{"formula": "MnWO4", "sg": "P2/c", "xc": "derived from Berry phases for the Born charges (r2SCAN+U)", "largest principal Born charge of W [e]": 7.42}